According to r2SCAN+rVV10, Zn/Sn co-doped zinc-blende GaN (25% Zn and 25% Sn, as fractions of cation sites) (zero stress, one Ga24Zn12Sn12N48 special quasirandom structure (SQS)) has an effective coordination number of nitrogen of 3.9 and an average bond length lav of N of 1.997 Å.
At the r2SCAN+rVV10 level, AlN (wurtzite), Ga content 4.17% and Gd content 4.17% of cation sites (zero stress, one Al44Ga2Gd2N48 special quasirandom structure (SQS)) shows an effective coordination number of nitrogen of 3.9 and an average bond length lav of N of 1.900 Å.
According to r2SCAN+rVV10, rock-salt AlN co-doped with 16.7 at.% Mg and 16.7 at.% Sn (cation basis) (zero stress, one Al32Mg8Sn8N48 special quasirandom structure (SQS)) has an effective coordination number of nitrogen of 5.8 and an average bond length lav of N of 2.083 Å.
According to r2SCAN+rVV10, Li/Si co-substituted AlN in the layered hexagonal phase, kept flat, with cation-site fractions of 8.33% and 16.7%, respectively (zero stress, one Al36Si8Li4N48 special quasirandom structure (SQS)) has an effective coordination number of nitrogen of 4.5 and an average bond length lav of N of 1.917 Å.
At the r2SCAN+rVV10 level, Li/P co-substituted AlN in the layered hexagonal phase, kept flat, with cation-site fractions of 8.33% and 8.33%, respectively (zero stress, one Al40Li4P4N48 special quasirandom structure (SQS)) shows an effective coordination number of nitrogen of 4.3 and an average bond length lav of N of 1.909 Å.
According to r2SCAN+rVV10, zinc blende GaN with Sr on 12.5% of the cation sites and Ge on 12.5% of the cation sites (stress-free, one quasi-random Ga36Sr6Ge6N48 cell) has an effective coordination number of nitrogen of 3.5 and an average bond length lav of N of 1.948 Å.
According to r2SCAN+rVV10, wurtzite GaN with Ca on 25% of the cation sites and Nb on 12.5% of the cation sites (stress-free, one quasi-random Ga30Ca12Nb6N48 cell) has an effective coordination number of nitrogen of 3.4 and an average bond length lav of N of 1.988 Å.
According to r2SCAN+rVV10, zinc blende AlN with In on 8.33% of the cation sites and Lu on 8.33% of the cation sites (stress-free, one quasi-random Al40In4Lu4N48 cell) has an effective coordination number of nitrogen of 3.8 and an average bond length lav of N of 1.921 Å.
According to r2SCAN+rVV10, Sr/Si co-doped zinc-blende AlN (8.33% Sr and 8.33% Si, as fractions of cation sites) (zero stress, one Al40Sr4Si4N48 special quasirandom structure (SQS)) has an effective coordination number of nitrogen of 3.6 and an average bond length lav of N of 1.886 Å.
At the r2SCAN+rVV10 level, rock-salt AlN co-doped with 4.17 at.% Sr and 4.17 at.% Ge (cation basis) (zero stress, one Al44Sr2Ge2N48 special quasirandom structure (SQS)) shows an effective coordination number of nitrogen of 5.7 and an average bond length lav of N of 2.035 Å.
According to r2SCAN+rVV10, Mg/Ti co-substituted AlN in the layered hexagonal phase, kept flat, with cation-site fractions of 8.33% and 8.33%, respectively (epitaxially strained to the (0001) plane of the wurtzite phase at -1% biaxial strain, single Al40Mg4Ti4N48 SQS) has an effective coordination number of nitrogen of 3.5 and an average bond length lav of N of 1.824 Å.
According to r2SCAN+rVV10, layered hexagonal (held flat) AlN with Mg on 8.33% of the cation sites and Zr on 8.33% of the cation sites (clamped to the wurtzite phase's (0001) plane at +2% biaxial strain, one quasi-random Al40Mg4Zr4N48 cell) has an effective coordination number of nitrogen of 3.9 and an average bond length lav of N of 1.904 Å.
According to r2SCAN+rVV10, rock-salt AlN co-doped with 8.33 at.% Be and 8.33 at.% Sn (cation basis) (zero stress, one Al40Be4Sn4N48 special quasirandom structure (SQS)) has an effective coordination number of nitrogen of 5.6 and an average bond length lav of N of 2.015 Å.